DFT results

With rev-vdW-DF2, we obtain for an ordered monolayer of the sulfonic acid C12H26O3S (R-SO3H → RSO3* + ½ H2, R = dodecyl) on bare Au(111) surface (remark: not checked against measurements; without the herringbone reconstruction; a small difference, which magnifies errors) an incremental reaction energy per added molecule (3.43 → 3.92 nm⁻², negative if exothermic) of -1.0 eV and an incremental reaction energy per added molecule (3.92 → 4.58 nm⁻², negative if exothermic) of -1.6 eV. With BEEF-vdW on rev-vdW-DF2 geometries, we obtain for an ordered monolayer of the thiol C6HF5S (R-SH → RS* + H*, R = pentafluorophenyl, H* on a surface anion) on bare rutile SnO2(110) (remark: not checked against measurements; sensitive to the slab's thickness; a small difference, which magnifies errors) an incremental reaction energy per added molecule (1.86 → 2.33 nm⁻², negative if exothermic) of -1.7 eV and an incremental reaction energy per added molecule (2.33 → 3.11 nm⁻², negative if exothermic) of -0.9 eV.